{"compound": "Mn2Co", "space_group": "I4/mmm", "method": "DFT-r2SCAN", "absorption cross section per unit volume of a small sphere in water from 400 to 700 nm [μm²/μm³]": 9.9, "absorption cross section per unit volume of a small sphere in water from 700 to 1350 nm [μm²/μm³]": 4.1}
{"compound": "Mg5In6", "space_group": "C2/m", "method": "DFT-r2SCAN", "absorption cross section per unit volume of a small sphere in water from 400 to 700 nm [μm²/μm³]": 6.0, "absorption cross section per unit volume of a small sphere in water from 700 to 1350 nm [μm²/μm³]": 1.6}
{"compound": "BaAu2Sn2", "space_group": "I4/mmm", "method": "DFT-r2SCAN", "absorption cross section per unit volume of a small sphere in water from 400 to 700 nm [μm²/μm³]": 16, "absorption cross section per unit volume of a small sphere in water from 700 to 1350 nm [μm²/μm³]": 8.4}
{"compound": "ullmannite NiSbS", "method": "DFT-r2SCAN", "absorption cross section per unit volume of a small sphere in water from 400 to 700 nm [μm²/μm³]": 11, "absorption cross section per unit volume of a small sphere in water from 700 to 1350 nm [μm²/μm³]": 5.2}
{"compound": "Ti4CSb", "space_group": "C2/c", "method": "DFT-r2SCAN", "absorption cross section per unit volume of a small sphere in water from 400 to 700 nm [μm²/μm³]": 14, "absorption cross section per unit volume of a small sphere in water from 700 to 1350 nm [μm²/μm³]": 4.9}
{"compound": "YIn2Al", "space_group": "P4/mmm", "method": "DFT-r2SCAN", "absorption cross section per unit volume of a small sphere in water from 400 to 700 nm [μm²/μm³]": 11, "absorption cross section per unit volume of a small sphere in water from 700 to 1350 nm [μm²/μm³]": 4.0}
{"compound": "LaPd5In2", "space_group": "Immm", "method": "DFT-r2SCAN", "absorption cross section per unit volume of a small sphere in water from 400 to 700 nm [μm²/μm³]": 17, "absorption cross section per unit volume of a small sphere in water from 700 to 1350 nm [μm²/μm³]": 5.8}
{"compound": "Sc2ZnS", "space_group": "Cmcm", "method": "DFT-r2SCAN", "absorption cross section per unit volume of a small sphere in water from 400 to 700 nm [μm²/μm³]": 32, "absorption cross section per unit volume of a small sphere in water from 700 to 1350 nm [μm²/μm³]": 6.8}